Task: estimate the r²SCAN+rVV10 with HSE06 band edges result for AlB2-type yttrium disilicide (10-11) deposited on trigonal CaMg2As2(0001) (remark: this method failed a lab check: a barrier's change between two metals on one substrate).
Answer: electron injection barrier 1.26 eV and hole injection barrier 0.581 eV

Task: estimate the r²SCAN+rVV10 with HSE06 band edges result for P6/mmm MgB2(10-11) on Imma Zn2SnO4(100) [spinel (110)] (remark: this method failed a lab check: a barrier's change between two metals on one substrate).
Answer: electron injection barrier -0.112 eV and hole injection barrier 2.93 eV